| Crystal | Space group | System | Functional | Remark | Result |
|---|---|---|---|---|---|
| CoSi2 | No. 225 | Zr on Si's site near Si on Co's site | r2SCAN + defect scattering theory | not checked against measurements | residual resistivity in the dilute limit 18.7 μΩ cm per at.% |
| Ru | No. 194 | defect pair of an interstitial C atom and a Ru vacancy | r2SCAN + defect scattering theory | - | residual resistivity in the dilute limit (averaged over directions) 8.35 μΩ cm per at.%; residual resistivity in the dilute limit (along a) 8.85 μΩ cm per at.%; residual resistivity in the dilute limit (along c) 7.36 μΩ cm per at.% |
| Al3Zr | No. 221 | defect pair of an interstitial C atom and the Zr vacancy | LAK + defect scattering theory | not checked against measurements | residual resistivity in the dilute limit 19.2 μΩ cm per at.% |
| Al3Nb | No. 139 | defect pair of an interstitial O atom and the Al vacancy, D022-type structure, Al vacancy at 4d | r2SCAN + defect scattering theory | not checked against measurements; only the initial slope, as a whole at.% may add far less | residual resistivity in the dilute limit (averaged over directions) 196 μΩ cm per at.%; residual resistivity in the dilute limit (along a) 82.9 μΩ cm per at.%; residual resistivity in the dilute limit (along c) 423 μΩ cm per at.% |
| CuAl | No. 12 | Cl at a vacancy of Al near Al on Cu's site, replacing one 2a Cu atom, cell with β = 125° | PBEsol + defect scattering theory | not checked against measurements | residual resistivity in the dilute limit (averaged over directions) 17.0 μΩ cm per at.% |
| Au | No. 225 | defect pair of an interstitial C atom and an Au vacancy | PBEsol + defect scattering theory | - | residual resistivity in the dilute limit 10.0 μΩ cm per at.% |
| Al6Re | No. 63 | defect pair of an interstitial N atom and the Al vacancy, vacancy on the 8f Al site, in another hole beside the vacant site | PBEsol + defect scattering theory | not checked against measurements; only the initial slope, as a whole at.% may add far less | residual resistivity in the dilute limit (averaged over directions) 97.8 μΩ cm per at.% |
| Ti5Si3 | No. 193 | defect pair of an interstitial O atom and the Ti vacancy, vacancy on Ti Wyckoff site 4d | r2SCAN + defect scattering theory | not checked against measurements; only the initial slope, as a whole at.% may add far less; only metastable, as the same atoms are lower as a pair | residual resistivity in the dilute limit (averaged over directions) 120 μΩ cm per at.%; residual resistivity in the dilute limit (along a) 142 μΩ cm per at.%; residual resistivity in the dilute limit (along c) 76.2 μΩ cm per at.% |
| Cu2Al3 | No. 164 | defect pair of an interstitial N atom and the Al vacancy, Al(1a) vacancy | LAK + defect scattering theory | not checked against measurements; only metastable, as the same atoms are lower as a pair | residual resistivity in the dilute limit (averaged over directions) 36.2 μΩ cm per at.% |